Computed values

monoclinic HfO2 in P21/c, Zr(Hf)-C(O) associate, charge +3, spin 1/2, on the O site with 3 Hf at a mean 2.08 Å, about C1 symmetry, nucleus: O with 1 C at 1.38 Å, 1 Hf at 2.19 Å and 1 Zr at 2.22 Å, 1.38 Å from the atom with the most spin
functional: HSE06
¹⁷O isotropic hyperfine coupling constant: -11.8 MHz
anisotropic ¹⁷O hyperfine coupling constant b (A∥ = a + 2b): -18.6 MHz
nuclear quadrupole coupling constant of ¹⁷O: -7.36 MHz
η_Q: 0.60
∫(ρ↑ − ρ↓) dV over the atom's Voronoi cell: 0.106 electrons
PAW-sphere s spin population of the atom: 0.002 electrons

sapphire (Al2O3), Zn(Al)-C(Al) associate, charge +1, spin 1/2, about C1 symmetry, nucleus: O with 3 Al at 1.77 to 1.87 Å, 2.58 Å from the atom with the most spin
functional: PBEsol on HSE06 geometries
¹⁷O isotropic hyperfine coupling constant: -9.16 MHz
anisotropic ¹⁷O hyperfine coupling constant b (A∥ = a + 2b): -11.1 MHz
nuclear quadrupole coupling constant of ¹⁷O: 3.71 MHz
∫(ρ↑ − ρ↓) dV over the atom's Voronoi cell: 0.069 electrons